With r2SCAN on HSE06 geometries, we obtain for the (Al_Si–O_i) defect complex in diamond cubic Si (charge 0, spin 1/2, about Cs symmetry, nucleus: Si with 4 Si at 2.35 to 2.36 Å, 3.64 Å from the atom with the most spin) (remark: this charge is never the stable one; probably depends on the cell's size; sensitive to the k-mesh) a N↑ − N↓ in the atom's Voronoi cell of 0.042 electrons.
Calculations on the Y_Hf defect in m-HfO2 (charge 0, spin 1/2, about C1 symmetry, nucleus: Hf with 7 O at 2.04 to 2.22 Å, 2.14 Å from the atom with the most spin, mean of 2 alike) with PBEsol on HSE06 geometries (remark: a lower, rearranged state exists) yield a N↑ − N↓ in the atom's Voronoi cell of -0.010 electrons.
With r2SCAN on HSE06 geometries, we obtain for the (Al_Ga–V_Ga) defect complex in wurtzite GaN (charge 0, spin 3/2, about Cs symmetry, nucleus: Ga with 4 N at 1.91 to 1.96 Å, 3.83 Å from the atom with the most spin, mean of 2 alike) a N↑ − N↓ in the atom's Voronoi cell of -0.005 electrons.
Calculations on P on Si's site next to interstitial O in α-quartz SiO2 in P3221 (charge 0, spin 1/2, about C2 symmetry, nucleus: Si with 4 O at 1.61 to 1.62 Å, 3.2 Å from the atom with the most spin, mean of 2 alike) with DD-PBE0 on HSE06 geometries yield a N↑ − N↓ in the atom's Voronoi cell of -0.001 electrons.
Calculations on the Ta_i defect in 4H-SiC (4H polytype, charge 0, spin 1/2, about C3v symmetry, nucleus: Si with 4 C at 1.86 to 1.88 Å, 4.98 Å from the atom with the most spin, mean of 3 alike) with PBEsol on HSE06 geometries yield a N↑ − N↓ in the atom's Voronoi cell of 0.004 electrons.
With DD-PBE0 on HSE06 geometries, we obtain for the (Si_N–V_N) defect complex in beta-Si3N4 (charge -1, spin 1/2, on the N site with 3 Si at a mean 1.74 Å and the N site with 3 Si at a mean 1.74 Å, about C1 symmetry, nucleus: Si with 3 Si at 2.17 to 2.21 Å, part of the defect, 2.54 Å from the atom with the most spin) (remark: this charge is never the stable one) a N↑ − N↓ in the atom's Voronoi cell of 0.101 electrons.
With PBEsol on HSE06 geometries, we obtain for a vacancy of Si next to interstitial H in zinc-blende SiGe in F-43m (an ordered alloy, charge -1, spin 1, about C3v symmetry, nucleus: Si with 4 Ge at 2.40 to 2.41 Å, 6.19 Å from the atom with the most spin, mean of 6 alike) a N↑ − N↓ in the atom's Voronoi cell of 0.018 electrons.
Calculations on the V_Y defect in C-type Y2O3 (charge -2, spin 1/2, on the Y site with 6 O at a mean 2.28 Å, about C1 symmetry, nucleus: Y with 6 O at 2.11 to 2.41 Å, 2.41 Å from the atom with the most spin) with r2SCAN on HSE06 geometries (remark: this charge is never the stable one) yield a N↑ − N↓ in the atom's Voronoi cell of -0.007 electrons.